Within r²SCAN, an O atom (neighbours Zn at 1.89 Å (which has 4 O), Zn at 1.94 Å (3 O), In at 2.05 Å (4 O), Zn at 2.33 Å (5 O); 3.89 Å from the defect) at an O vacancy holding one H (charge -1; as H on metal; the missing O was bonded to 1 In and 3 Zn; nearest metals In at 1.4 Å, Zn at 2.2 Å, Zn at 2.4 Å, Zn at 3.0 Å and In at 3.2 Å) in glassy InGaZnO4 (remark: such values missed their lab check; a learned potential made the glass; metals trap two of the electrons, and in HSE06 such forms are almost never as stable as charge +1; includes a lasting rearrangement of the glass) is found to have a C_Q(¹⁷O) of 4.05 MHz and a quadrupolar asymmetry of 0.82.